First-principles data

| formula | space group | method | bulk modulus K [GPa] |
|---|---|---|---|
| DyFe2Ge2 | I4/mmm | r2SCAN | 115 |
| Sc₄Co₃In | P4/mmm | r2SCAN | 91 |
| RbBO2 | R-3c | r2SCAN | 33 |
| Ca2Pd3Si | R-3m | r2SCAN | 104 |
| Mo9O26 | P2/c | r²SCAN+U | 99 |
| Ca₃Ag₆Sn₅ | Immm | r2SCAN | 64 |
| VO | Pmmn | r²SCAN+U | 180 |
| K₂ZnH₄ | Pnma | r2SCAN | 19 |
| La₂Zn₇Sn | P-4m2 | r2SCAN | 75 |
| LaNiSb | P6₃mc | r2SCAN | 87 |
| Rh₄Si₃Sb | Pm | r2SCAN | 182 |
| V₂W₂Al | C2/m | r2SCAN | 201 |
| K4Ge9O20 | I41/a | r2SCAN | 60 |
| Ti₂Ga₃Al₃ | Pmmm | r2SCAN | 113 |
| Ca5Ag4 | C2/m | r2SCAN | 32 |
| Sc₃Rh₄ | R-3 | r2SCAN | 158 |
| Ta6Nb3Mo | P21/m | r2SCAN | 199 |
| Zn₂BeO₃ | Imm2 | r2SCAN | 168 |
| Sr2IrBiN | P4/mmm | r²SCAN+rVV10 | 69 |
| CaRhAl₁₁ | C2/m | r2SCAN | 91 |
| La₈RuRh₅ | I-4 | r2SCAN | 61 |
| BaSrZn₂O₂Se₂ | P3m1 | r2SCAN | 59 |
| Ti₄Fe₂As₃ | Amm2 | r2SCAN | 149 |
| CsLi₇(P₂O₇)₂ | P-1 | r2SCAN | 57 |
| LaYRhGa | Amm2 | r2SCAN | 73 |
| AlV₂Te₄ | Fd-3m | r²SCAN+rVV10 | 62 |
| CsCeSiSe₄ | P2₁2₁2₁ | r²SCAN+rVV10 | 22 |
| MgW₂O₆ | Pmn2₁ | r²SCAN+U | 141 |
| La₄Ga₂Sn₅ | P2/m | r2SCAN | 61 |
| Y₂ScGa₂ | C2/m | r2SCAN | 66 |
| Ca2LaSiN | P4/mmm | r2SCAN | 71 |
| Mg2NiSn2 | C2/m | r2SCAN | 58 |